| compound | symmetry | case | theory | remark | result | experimental value |
|---|---|---|---|---|---|---|
| Ca4In2O | I41/amd | Sr substituting for Ca (13-fold site), 1 in 16 | MACE-MPA-0 (machine-learned potential) | - | ΔE_sub 0.29 eV | - |
| Cs2GeCl5Br | I4mm | - | GGA-PBEsol | - | lowest q = 0 optical phonon frequency ν_opt (minus sign if imaginary) 45.77 cm-1 | - |
| Ta2S3 | P21/m | - | r²SCAN | - | density of states within about 0.2 eV of the Fermi energy 0.441 states/eV per atom | - |
| I | C2 | neutral I vacancy (site 3 of 4), 24-atom cell, from the pure elements | optPBE-vdW | doubtful: it includes the strain energy of another functional's geometry | ΔE_f 0.64 eV | - |
| (010) V4Ni2P3 surface | Amm2 | 5.2 Å thick layer | MS0 | doubtful | total magnetic moment per atom 0.39 μB per atom | - |
| BaSn2O3 | Cmcm | - | GGA-PBEsol | - | ΔH_f -1.89 eV atom⁻¹ | - |
| Sc2Pd2Pb | P4/mbm | neutral N interstitial, 30-atom cell, from the pure elements | r²SCAN | doubtful | ΔE_f -0.79 eV | - |
| D022 VPt3 | I4/mmm | Au_Pt defect (site 1 of 2), 1-in-24 replacement | SevenNet-0 (machine-learned potential) | - | ΔE_sub 0.87 eV | - |
| Mg3VO4 | Cmmm | Li_Mg defect (site 1 of 2), 1-in-12 replacement | GGA-PBEsol | - | computed widest DOS gap near the Fermi level E_F 1.180 eV; computed ε(lowest unoccupied) − ε(highest occupied) 0.000 eV | - |
| Ga6Al2P5Sb3 | R3m | - | PBEsol0 | - | computed widest DOS gap near the Fermi level E_F 0.886 eV; computed ε(lowest unoccupied) − ε(highest occupied) 0.886 eV | - |
| HfZrTiS6 | - | Cl_S defect (next to 2 Hf and 1 Zr) in a sheet, Cl doping level: 8.33% | r²SCAN | doubtful | net spin magnetisation per cell 1 Bohr magnetons; maximum local spin moment 0.372 Bohr magnetons | - |
| K5AuI4 | I4/mmm | - | r²SCAN | - | computed direct gap E_g,dir 3.446 eV | - |
| Ti5V3Al2N6 | P3m1 | Bi substituting for Ti (site 2 of 5), 5% Bi | r²SCAN | - | density of states within about 0.4 eV of the Fermi energy 0.513 states/eV per atom | - |
| MgSnIn4Se8 | R3m | Sn_Se[0] defect (next to 3 In and 1 Mg), calculated in a cell of 28 atoms | HSE12s | - | density of states within about 0.4 eV of the Fermi energy 0.231 states/eV per atom | - |
| LuPO4 | I41/a | - | r²SCAN | - | computed widest DOS gap near the Fermi level E_F 6.562 eV; computed ε(lowest unoccupied) − ε(highest occupied) 6.562 eV | LuPO4 (I41/amd): band gap 8.3 eV |
| CaNi2P2O8 | R-3 | - | SCAN+rVV10 | - | maximum local spin moment 1.700 Bohr magnetons | - |
| (11-20) CaRuGa2 surface | R-3m | 6.3 Å thick layer | r²SCAN | - | density of states within about 0.2 eV of the Fermi energy 0.740 states/eV per atom | - |
| Mg9InSn2 | P4/mmm | Sn_i[0] defect, 24-atom simulation cell, with respect to the elemental phases | GGA-PBEsol | doubtful | ΔE_f 2.06 eV | - |
| (110) IrRh2Ni2Al5 surface | P4/mmm | 6.2 Å thick layer | r²SCAN | - | γ_surf 1.89 J/m² | - |
| Ti6Ir7Al16 | Fm-3m | - | HSE06 | doubtful | density of states within about 0.4 eV of the Fermi energy 0.389 states/eV per atom | - |
| ScRh6Ga5 | C2/m | Ge_Ga defect (site 3 of 3), 1-in-15 replacement | TM | - | density of states within about 0.4 eV of the Fermi energy 0.428 states/eV per atom | - |
| (001) Hf4TiN5 surface | I4/m | 6.7 Å thick layer | r²SCAN | - | mean nearest-neighbour distance 2.162 Å; film thickness measured between the outermost atomic centers 4.668 Å; closest atom–atom distance 2.011 Å | - |
| (110) MnFe2CoPt2 surface | P4mm | 7.4 Å thick layer | rMS-RPBEl | doubtful: it includes the strain energy of another functional's geometry | γ_surf 2.11 J/m² | - |
| (100) SnGe7C2 surface | I-4m2 | 3.7 Å thick layer | HSE06 | doubtful: it includes the strain energy of another functional's geometry | γ_surf 0.65 J/m² | - |
| NbWMo2 | Immm | (100) surface, 9.5 Å film | r²SCAN+rVV10 | - | computed energy band gap 0.00 eV | - |
| (110) CoAgCu4 surface | P4mm | 5.5 Å thick layer | GGA-PBEsol | doubtful | DOS spin polarization near E_F -49.14 % | - |
| ZrPd14Au | P4/mmm | O_i[0] defect, 32-atom simulation cell, with respect to the elemental phases | MACE-MPA-0 (machine-learned potential) | - | ΔE_f 0.05 eV | - |
| (10-10) SrZnO2 surface | P3121 | 16.3 Å thick layer | HSE06 | - | γ_surf 0.96 J/m² | - |
| (100) Y2Co2Ga surface | Cmmm | 7.4 Å thick layer | HSE06 | doubtful: it includes the strain energy of another functional's geometry | γ_surf 1.27 J/m² | - |
| Ta3Ir5 | Cmmm | - | GGA-PBEsol | - | density of states within about 0.4 eV of the Fermi energy 0.680 states/eV per atom | - |
| (100) LaIrPtSi2 surface | P4/nmm | 6.3 Å thick layer | N12-SX | doubtful: it includes the strain energy of another functional's geometry | γ_surf 1.98 J/m² | - |
| IrPdCuGa | F-43m | - | HSE06 | - | computed energy band gap 0.00 eV | - |